Simulation summary

YNiZn11 intermetallic in C2/m | r2SCAN | bulk modulus B: 100 GPa